r2SCAN+rVV10 run on orthorhombic Ag3 Ba1 Ca1 (Cmcm) finished: net spin moment = 0.00 Bohr magnetons per atom
r2SCAN+rVV10 run on (011) monoclinic Bi8 Cr1 Ga15 P8 surface (C2) finished: γ_surf = 0.71 J m⁻²
r2SCAN+U run on orthorhombic Be1 Cu7 F32 Sr8 (Immm) (remark: the magnetic order is undecided) finished: largest atom-resolved magnetic moment = 0.79 μ_B, saturation magnetization = 0.02 T, lowest energy among non-FM spin configurations, referenced to FM = -1 meV per magnetic atom
HSE06+TS (on r2SCAN+rVV10's structures) run on orthorhombic O2 Pb1 Sn1 (Pmmn), scheme: MBD-FI, parts: layers finished: HSE06 exfoliation energy E_exf with TS dispersion correction = 23.7 meV/Å²
band alignment in G0W0 (on r2SCAN's bands) run on BeTe (F-43m), (110) surface, atoms: as cut finished: quasiparticle ionisation energy (IE) from G_0W_0 = 6.02 eV, electron affinity χ at the G_0W_0 level = 2.78 eV
DFT-r2SCAN run on (110) chalcopyrite AgAlSe₂ surface (I-42d) finished: ionization potential (IP) = 6.07 eV
DD-RSH-CAM with spin-orbit coupling run on tetragonal Bi2 O2 Se1 (I4/mmm) finished: calculated band-gap energy = 0.86 eV
PET-OMATPES scaled to r2SCAN, in a cluster expansion on structures that the potential relaxed and DFT didn't run on Heusler ScNi₂Al, pair: Al Sc finished: DFT-scaled disordering temperature from a machine-learning potential's cluster expansion = 3050 K, T for full site disorder (MLIP-based CE, DFT-scaled) = 3240 K, degree of antisite disorder at T = 1000 K from an ML-potential cluster expansion rescaled to DFT = 0.1 %, E_ord (MLIP-CE, scaled to DFT) = 81 meV per atom
RPBE run on (111) monoclinic Cu1 Ga3 Hf2 surface (Cm), slab: large finished: RPBE adsorption energy of H = -0.42 eV, RPBE adsorption energy of N = -1.24 eV, RPBE adsorption energy difference E_ads(H) − E_ads(N) = 0.82 eV
G₀W₀@r2SCAN run on MgSb4Se7 (C2/m), start: r²SCAN finished: smallest vertical quasi-particle gap at the G₀W₀ level with an r²SCAN reference = 0.78 eV, minimum direct gap minus fundamental gap from G0W0 on top of r2SCAN = 0.00 eV
r2SCAN+rVV10 run on Sr7W4O19 (C2/m), (401) surface finished: γ_surf = 0.94 J m⁻²
r2SCAN+rVV10 run on (311) cubic Li2 Pd1 Sb1 surface (Fm-3m) finished: γ_surf = 0.79 J m⁻²
RPBE run on (011) orthorhombic Nd3 Pt4 Zn4 surface (Immm) finished: RPBE adsorption energy of H = -0.22 eV, energy of adsorption of CH₃ (GGA-RPBE) = 0.71 eV, RPBE adsorption energy of H relative to that of CH₃ = -0.93 eV
DFT-r2SCAN run on orthorhombic C3 Hf2 Ta1 (Pnma) finished: shear modulus G = 218 GPa, elastic modulus (E) = 519 GPa
DFT-r2SCAN run on cubic Co1 Hf2 (Fd-3m) finished: density ρ = 12.91 g/cm3, crystal binding energy relative to isolated atoms = 6.01 eV/atom, density of states at the Fermi energy = 0.802 per eV per atom
DFT-r2SCAN run on tetragonal B1 Cu1 Mg2 S4 (I-4) finished: electronic contribution to the dielectric constant from r2SCAN = 5.26
r2SCAN+D4 run on monoclinic Nb1 S4 Se2 Ta2 (Cm) finished: largest atom-resolved magnetic moment = 0.54 μ_B, saturation magnetization = 0.00 T, absolute DOS spin polarization at EF = 0.00 %, lowest energy among non-FM spin configurations, referenced to FM = -15 meV per magnetic atom
DFT-r2SCAN run on antiperovskite Mg₃AsN finished: formation energy from the elements = -0.90 eV/atom
DFT-r2SCAN run on (010) orthorhombic Ge1 Sn1 Y1 surface (Cmcm) finished: hydrogen adsorption energy calculated with the r²SCAN functional = -0.423 eV, energy of adsorption of CO (r²SCAN meta-GGA) = -1.38 eV, difference in adsorption energy (H minus CO) at the r2SCAN level = 0.96 eV
DFT-r2SCAN run on tetragonal Ce5 Si3 (I4/mcm) finished: largest atom-resolved magnetic moment = 1.17 μ_B, saturation magnetization = 0.40 T, absolute DOS spin polarization at EF = 25 %, lowest energy among non-FM spin configurations, referenced to FM = 27 meV per magnetic atom
DFT-r2SCAN run on TiRh3Zn2 (Cmmm), neutral Zn vacancy, Zn-rich finished: formation energy E_f = 2.61 eV
r2SCAN0 run on trigonal Ba3 Cd1 Mg8 O32 P8 (P-3) finished: calculated band-gap energy = 7.57 eV
HSE06+D3 run on tetragonal As4 Cd1 In2 Si1 (I-42m) finished: formation energy from the elements = -0.21 eV/atom
the study of a defect (r2SCAN, against HSE06's band edges, with one trapped carrier's self-interaction removed) run on rock-salt MgS (Fm-3m), Li(Mg) center finished: defect formation energy at mid-gap under the most favorable growth conditions = -0.43 eV
r2SCAN, quasi-harmonic to first order run on Pr2Zr2O7 (Fd-3m) finished: mean linear thermal expansion coefficient at 300 K from r2SCAN = 10.9 ppm/°C, mean linear CTE (300–1000 K, r2SCAN) = 12.0 ppm/°C, r2SCAN Grüneisen parameter γ at 300 K = 2.37, isochoric temperature derivative of pressure at 300 K from r2SCAN = 5.55 MPa/K
r2SCAN+rVV10 run on trigonal ordered Mg₀.₅Zn₀.₅O (P3m1) finished: net spin moment = 0.00 Bohr magnetons per atom
the study of adsorption in BEEF-vdW (on RPBE's structures) run on (0001) AlB2-type NbB₂ surface, slab: large finished: BEEF-vdW ensemble spread in ΔE_ads(CO) = 0.23 eV
DFT-r2SCAN run on (001) orthorhombic Ir3 O8 Ru1 surface (Immm) finished: γ_surf = 1.65 J m⁻²
DFT-r2SCAN run on monoclinic Ni1 Pr2 Zn1 (P2₁/m) finished: average formation energy E_f for a vacancy set = 1.06 eV
r2SCAN+rVV10 run on Hg4Te3Se (Pmn21) finished: volume per atom = 33.3 Å3/atom
DFT-r2SCAN run on MgPd5Ag2 (I4/mmm), (114) surface finished: γ_surf = 1.28 J m⁻²
G₀W₀@r2SCAN run on monoclinic Hf3 O8 Sr2 (C2/m), start: r²SCAN finished: smallest vertical quasi-particle gap at the G₀W₀ level with an r²SCAN reference = 6.97 eV, minimum direct gap minus fundamental gap from G0W0 on top of r2SCAN = 0.22 eV